Computed values

Calculations on Ag$_{2}$As$_{3}$Se$_{6}$ (C2/m, #12) with DFT-r2SCAN yield a product of resistivity and electron mean free path along the least favourable axis of 39.3 ×10⁻¹⁶ Ω m².

Calculations on LiSrMgSn2 (I-4m2) with DFT-r2SCAN yield a product of resistivity and electron mean free path along the least favourable axis of 34.4 ×10⁻¹⁶ Ω m².

With DFT-r2SCAN, we obtain for NbPd$_{9}$Zn$_{2}$ (P4/mmm, #123) a product of resistivity and electron mean free path along the least favourable axis of 22.0 ×10⁻¹⁶ Ω m².

With DFT-r2SCAN, we obtain for ZrPdPt$_{4}$ (C2/m, #12) a product of resistivity and electron mean free path along the least favourable axis of 14.0 ×10⁻¹⁶ Ω m².

Calculations on Ba$_{2}$Rh$_{3}$IrGe$_{4}$ (P$\bar{4}$m2, #115) with DFT-r2SCAN yield a product of resistivity and electron mean free path along the least favourable axis of 38.9 ×10⁻¹⁶ Ω m².

Calculations on Pd$_{8}$In$_{2}$Bi (P4/mmm, #123) with DFT-r2SCAN yield a product of resistivity and electron mean free path along the least favourable axis of 22.6 ×10⁻¹⁶ Ω m².

With DFT-r2SCAN, we obtain for La5Sn11 (Immm) a product of resistivity and electron mean free path along the least favourable axis of 75.1 ×10⁻¹⁶ Ω m².

Calculations on TaNb$_{2}$Mo$_{3}$ (P4/mmm, #123) with DFT-r2SCAN yield a product of resistivity and electron mean free path along the least favourable axis of 8.54 ×10⁻¹⁶ Ω m².

With DFT-r2SCAN, we obtain for TiTa$_{2}$Ir$_{9}$ (P4/mmm, #123) a product of resistivity and electron mean free path along the least favourable axis of 14.1 ×10⁻¹⁶ Ω m².

Calculations on Sc$_{2}$FeIn$_{8}$ (P4/mmm, #123) with DFT-r2SCAN yield a product of resistivity and electron mean free path along the least favourable axis of 26.9 ×10⁻¹⁶ Ω m².

Calculations on Nb$_{3}$AuSn (P2$_{1}$/m, #11) with DFT-r2SCAN yield a product of resistivity and electron mean free path along the least favourable axis of 33.8 ×10⁻¹⁶ Ω m².

With DFT-r2SCAN, we obtain for Ca3Cd2Tl (Cmmm) a product of resistivity and electron mean free path along the least favourable axis of 13.6 ×10⁻¹⁶ Ω m².

Calculations on Ti2Fe2Pt2GaAl (P-4m2) with DFT-r2SCAN yield a product of resistivity and electron mean free path along the least favourable axis of 22.9 ×10⁻¹⁶ Ω m².

With DFT-r2SCAN, we obtain for Ca$_{2}$YZn$_{2}$ (P4/mbm, #127) a product of resistivity and electron mean free path along the least favourable axis of 26.8 ×10⁻¹⁶ Ω m².

With DFT-r2SCAN, we obtain for CaPd$_{3}$Ge (P4mm, #99) a product of resistivity and electron mean free path along the least favourable axis of 23.4 ×10⁻¹⁶ Ω m².

Calculations on LaPtSb (P3m1, #156) with r2SCAN+rVV10 yield a product of resistivity and electron mean free path along the least favourable axis of 37.3 ×10⁻¹⁶ Ω m².

With DFT-r2SCAN, we obtain for Y$_{3}$Au$_{2}$Ge$_{4}$ (C2/m, #12) a product of resistivity and electron mean free path along the least favourable axis of 33.2 ×10⁻¹⁶ Ω m².

With DFT-r2SCAN, we obtain for Ca2CoRhN2 (Pmmm) a product of resistivity and electron mean free path along the least favourable axis of 128 ×10⁻¹⁶ Ω m².

Calculations on Sc$_{4}$Co$_{3}$Pt (Pmmm, #47) with DFT-r2SCAN yield a product of resistivity and electron mean free path along the least favourable axis of 17.9 ×10⁻¹⁶ Ω m² and a degree of transport spin polarisation of 58 %.

Calculations on Pd$_{6}$GaSe$_{2}$ (I4mm, #107) with DFT-r2SCAN yield a product of resistivity and electron mean free path along the least favourable axis of 53.9 ×10⁻¹⁶ Ω m².

With DFT-r2SCAN, we obtain for Ca$_{2}$MgSn$_{5}$ (Pbam, #55) a product of resistivity and electron mean free path along the least favourable axis of 20.0 ×10⁻¹⁶ Ω m².

Calculations on V$_{5}$Rh$_{6}$Ga (Immm, #71) with DFT-r2SCAN yield a product of resistivity and electron mean free path along the least favourable axis of 72.1 ×10⁻¹⁶ Ω m².

Calculations on YRuSb$_{2}$ (P4/nmm, #129) with DFT-r2SCAN yield a product of resistivity and electron mean free path along the least favourable axis of 42.2 ×10⁻¹⁶ Ω m².

Calculations on ordered Hf$_{1.5}$Zr$_{0.5}$Rh (P4mm, #99) with DFT-r2SCAN yield a product of resistivity and electron mean free path along the least favourable axis of 17.6 ×10⁻¹⁶ Ω m².

Calculations on Ta$_{3}$Ru$_{4}$Zn (Pmmm, #47) with DFT-r2SCAN yield a product of resistivity and electron mean free path along the least favourable axis of 48.2 ×10⁻¹⁶ Ω m² and a degree of transport spin polarisation of 10 %.

With r2SCAN+U, we obtain for GaCrGeO$_{6}$ (P4$_{2}$nm, #102) a product of resistivity and electron mean free path along the least favourable axis of 336 ×10⁻¹⁶ Ω m² and a degree of transport spin polarisation of 100 %.

With DFT-r2SCAN, we obtain for LaMg$_{3}$Rh$_{4}$ (P4/mmm, #123) a product of resistivity and electron mean free path along the least favourable axis of 12.2 ×10⁻¹⁶ Ω m².

Calculations on SrNiAs (I41md) with DFT-r2SCAN yield a product of resistivity and electron mean free path along the least favourable axis of 22.8 ×10⁻¹⁶ Ω m².

With DFT-r2SCAN, we obtain for Mn$_{2}$Pd$_{3}$Pt$_{2}$ (C2/m, #12) a product of resistivity and electron mean free path along the least favourable axis of 21.4 ×10⁻¹⁶ Ω m².

With DFT-r2SCAN, we obtain for MnCuAu2 (P4/mmm) a product of resistivity and electron mean free path along the least favourable axis of 9.84 ×10⁻¹⁶ Ω m² and a degree of transport spin polarisation of 35 %.

With DFT-r2SCAN, we obtain for Ca$_{2}$Pt$_{2}$ZnSn$_{3}$ (Cm, #8) a product of resistivity and electron mean free path along the least favourable axis of 32.8 ×10⁻¹⁶ Ω m².

Calculations on AgCd$_{2}$GaSe$_{4}$ (Pm, #6) with r2SCAN+rVV10 yield a product of resistivity and electron mean free path along the least favourable axis of 843 ×10⁻¹⁶ Ω m².